Calculated properties

amorphous InGaZnO4 (cooled at 270 K/ps), O atom (bonded to 1 Ga and 2 Zn; 3.35 Å from the defect) at an O vacancy (charge +2; the missing O was bonded to 2 In and 1 Ga; nearest metals Ga at 2.1 Å, In at 2.4 Å, In at 2.8 Å, Ga at 3.5 Å and In at 3.8 Å) by HSE06 on r²SCAN geometries (remark: such values missed their lab check; a learned potential made the glass; includes a lasting rearrangement of the glass; the sign means little, as η is near 1) -> quadrupole coupling C_Q of ¹⁷O -5.45 MHz